At the r2SCAN meta-GGA level, Hf2Ni3Pt3 (space group Pmmm) shows a shear modulus of 106 GPa, a Young's modulus of 274 GPa, a Poisson ratio of 0.30, a density of 16 g/cm³, a hydrostatic bulk modulus of 223 GPa and a universal anisotropy index of 0.21.
According to r2SCAN+U, Tl2PuO2Cl4 (space group C2/m) has a magnetisation of 0.099 T.
At the r2SCAN meta-GGA level, BaCr2H6 (space group Cmmm, #65) shows an electron mass (along c) of 0.98 m_e, an electron mass (along a) of 1.0 m_e and an electron mass (along b) of 1.7 m_e.
According to r2SCAN+rVV10, TaBS (space group P-3m1, #164) has a wavelength (dip in reflectance) of 500 nm and a reflectance (dip in reflectance) of 35 %.